Calculated properties

ScTa4Ge3 (I4/mcm) / r2SCAN meta-GGA / density 12.15 g/cm³ / energy above competing phases 106 meV/atom / cohesive energy 6.37 eV/atom / states at Fermi level 0.50 per eV per atom
monoclinic SnTa<sub>2</sub>O<sub>6</sub> (C2/c) / HSE06 hybrid DFT / calculated least direct gap 3.14 eV / calculated band gap with spin-orbit coupling 3.10 eV / density 8.18 g/cm³ / energy above competing phases -17 meV/atom
rhombohedral Pt<sub>8</sub>Te<sub>7</sub> (R3m) / r²SCAN+rVV10 / shear modulus 19 GPa / Young's modulus 50 GPa
rhombohedral TiTaC (R-3m) / r2SCAN meta-GGA / formation energy -0.71 eV/atom
monoclinic La<sub>2</sub>ScAlO<sub>6</sub> (P2<sub>1</sub>/c) / HSE06 hybrid DFT / calculated band gap 5.91 eV
NiPt2Cu (P4/mmm) / r2SCAN meta-GGA / density 16.00 g/cm³ / energy above competing phases 24 meV/atom / cohesive energy 5.11 eV/atom / states at Fermi level 0.68 per eV per atom
Ba2Ca13Pt6In3 (C2/m) / DFT (PBEsol) / formation energy -0.66 eV/atom
orthorhombic SrSc<sub>3</sub>HfInCON (Cmcm) / r2SCAN meta-GGA (remark: the magnetic order is undecided) / largest atomic moment 0.07 μB / magnetisation 0.04 T / size of the spin polarisation at Fermi level 27 % / lead of parallel spins over the best other order 2 meV per magnetic atom
tetragonal Ba<sub>2</sub>YRe<sub>2</sub>Co<sub>2</sub>Si<sub>4</sub> (I-4m2) / r2SCAN meta-GGA / volume 22.8 Å³/atom
orthorhombic Mn<sub>5</sub>Rh<sub>4</sub>Au<sub>4</sub>Si (Cmmm) / r2SCAN meta-GGA / volume 14.9 Å³/atom
rhombohedral Th<sub>2</sub>SiC(10-11) surface (R-3m) / r²SCAN+rVV10 / work function 2.71 eV
ThGeS4 (I41/a), (101) surface / r²SCAN+rVV10 / surface energy 0.54 J/m2
YBi (I4/mmm), no spin / r2SCAN meta-GGA / volume 32.0 Å³/atom
orthorhombic BaMg<sub>5</sub>Ge<sub>3</sub> (Pnma) / HSE06 hybrid DFT / calculated band gap 0.24 eV
MnPt2Zn2Al2 (R-3m), (01-15) surface / RPBE (remark: on (01−15), next to Mn) / barrier to splitting gaseous H2 in RPBE 0.32 eV / transition-state energy for splitting H2 in RPBE 0.32 eV
Ba4Be3SiO6N2 (C2) / r²SCAN+rVV10 / bulk modulus 108 GPa